When Ti3C2Si [P6_3/mmc] ((10-10) biaxial strain, ε = +2%) is calculated with HSEsol, the calculated band gap Eg is 0.00 eV. In experiments on unstrained Ti3C2Si (P63/mmc), the band gap is 0 eV (a metal, no gap).